Calculated properties

PdNiSi2 in Pmn21, (100) surface, 11.9 Å film by PBE => density of states within about 0.2 eV of the Fermi level 0.381 states/eV per atom
Y₂PtZn in P4/mmm by r2SCAN => density of states within about 0.2 eV of the Fermi level 0.530 states/eV per atom, mean Fermi velocity 5.144 10⁵ m/s
NiSi, (001) film, around 8 angstroms thick, outermost nickel swapped out for palladium by r2SCAN+SOC => density of states within about 0.2 eV of the Fermi level 0.393 states/eV per atom
TiAl2 in I41/amd, (001) surface, 12.1 Å film by PBE => density of states within about 0.2 eV of the Fermi level 0.471 states/eV per atom
MnSb in P6₃/mmc, (101̄0) surface, t_film = 3.4 Å by vdW-DF2 => density of states within about 0.2 eV of the Fermi level 0.440 states/eV per atom, spin polarisation near the Fermi level -41.87 %, largest spin moment on one atom 3.608 μB
Ni2Cu3Al5 in Cm, (010) surface, 4.0 Å film by r2SCAN => density of states within about 0.2 eV of the Fermi level 0.469 states/eV per atom
ZrCuSiAs in P4/nmm, (100) surface, t_film = 5.5 Å by PBEsol => density of states within about 0.2 eV of the Fermi level 0.602 states/eV per atom
L10 NiZn in P4/mmm, (110) surface, 3.8 Å film by PBE (remark: doubtful) => density of states within about 0.2 eV of the Fermi level 0.518 states/eV per atom
LaCuSbO in P4/nmm, (100) surface, t_film = 8.2 Å by revPBE => density of states within about 0.2 eV of the Fermi level 0.367 states/eV per atom
RuCoNi in P21/m, (100) surface, 8.7 Å film by r2SCAN+rVV10 => density of states within about 0.2 eV of the Fermi level 1.120 states/eV per atom, spin polarisation near the Fermi level -26.51 %, largest spin moment on one atom 2.031 μB
TaNbN in P4/nmm, (100) surface, t_film = 6.2 Å by PBEsol => density of states within about 0.2 eV of the Fermi level 0.810 states/eV per atom
Nb₂WMo in Cmm2, (010) surface, t_film = 6.9 Å by PBEsol => density of states within about 0.2 eV of the Fermi level 1.111 states/eV per atom
β-tin Si in I41/amd, (001) surface, 16.5 Å film by PBEsol => density of states within about 0.2 eV of the Fermi level 0.375 states/eV per atom
delafossite PdCoO₂ in R3̄m, (112̄0) surface, t_film = 8.4 Å by PBE => density of states within about 0.2 eV of the Fermi level 0.516 states/eV per atom
Be₃Cu in C2/m by LDA => density of states within about 0.2 eV of the Fermi level 0.156 states/eV per atom
TiSi, (100) film, about 7 Å thick, with Nb for the outermost Ti by r2SCAN => density of states within about 0.2 eV of the Fermi level 0.602 states/eV per atom